First-principles data

r²SCAN shifted to the HSE06 gap predicts that NaCuTiO3 in Pnma has a static refractive index n(0) of 2.16, an ε_∞ of 4.65, a n(589 nm) of 2.27, a birefringence in the long-wavelength limit of 0.215, a birefringence value (Δn) at λ = 589 nm of 0.277 and an Abbe number V_d of 13.
r²SCAN shifted to the HSE06 gap predicts that Hf2TiNi4Sb4 in I-42m has a static refractive index n(0) of 4.22, an ε_∞ of 17.8, a n(589 nm) of 4.88, a birefringence in the long-wavelength limit of 0.068, a birefringence value (Δn) at λ = 589 nm of 0.297 and an optical absorption edge at 1 μm⁻¹ (direct transitions only) of 1.32 eV.
r²SCAN shifted to the HSE06 gap gives K3SiNO3F6 in P6_3/mmc a static refractive index n(0) of 1.46, an ε_∞ of 2.12, a n(589 nm) of 1.47, a birefringence in the long-wavelength limit of 0.109, a birefringence value (Δn) at λ = 589 nm of 0.117 and an Abbe number V_d of 69.
r²SCAN+rVV10 shifted to the HSE06 gap predicts that SBr3Cl in Pmn2_1 has a static refractive index n(0) of 2.33, an ε_∞ of 5.45, a n(589 nm) of 2.57, a birefringence in the long-wavelength limit of 0.773, a birefringence value (Δn) at λ = 589 nm of 1.053 and an Abbe number V_d of 6.6.